{"compound": "SbF₃ (Swarts reagent)", "space_group": "Cmc2₁", "method": "r2SCAN meta-GGA", "net magnetic moment [μB per atom]": 0.00}
{"compound": "α-lithium metagallate", "space_group": "R3̄m", "method": "HSE06 hybrid DFT", "computed least direct gap [eV]": 6.15, "density [g/cm³]": 5.13, "energy above competing phases [meV/atom]": 62, "observed": "LiGaO2 (orthorhombic, Pna21): band gap 5.6 eV; LiGaO2 (orthorhombic, class 2mm, Pna21): density 4.19 g/cm³"}
{"compound": "MgAgGa", "space_group": "Pnma", "method": "r2SCAN, for the best-conducting or the mean polarisation", "energy of the lowest plasmon for the best-conducting or the mean polarisation [eV]": 11.03}
{"compound": "Mg₃AsCl₃", "space_group": "Pm3̄m", "method": "r2SCAN+rVV10", "formation energy [eV per atom]": -1.66}